| Crystal | Symmetry | Case | Theory | a-axis lattice constant [Å] | c-axis lattice parameter [Å] | Average distance from the dopant site to its 6 nearest neighbors [Å] | Relative variation of the volume per atom [%] |
|---|---|---|---|---|---|---|---|
| scandium gallium aluminum oxide ScGa2AlO6 | #146 | Si dopant on a Ga site (Si_Ga) (site 2 of 2), 1 in 8 | PBE | 5.055 | 13.86 | 1.844 | 0.410 |